Calculated properties

DFT-r2SCAN run on Cr in contact with amorphous Al2O3 (remark: a learned potential made the glass) finished: vacuum work function of the electrode cleaved from the insulator = 3.96 eV, unrelaxed work of adhesion = 2.81 J/m2
DFT-r2SCAN run on CaLa on amorphous Al2O3 (remark: a learned potential made the glass) finished: vacuum work function of the electrode cleaved from the insulator = 2.73 eV